Crystal & Space group & Theory & Sb-site bond length averaged over the 8 nearest neighbours [Å] \\
\hline
Sb2InSe4Cl & C2/m & PBEsol & 3.061 \\